DFT results

Formula  Symmetry  Method  Remark  Formation energy referenced to the I4/mmm phases of Li3Cl2Br and Li3Cl2I [meV per atom]
Li6Cl4IBr  Cmmm  PBE0  doubtful: it includes the strain energy of another functional's geometry  5.768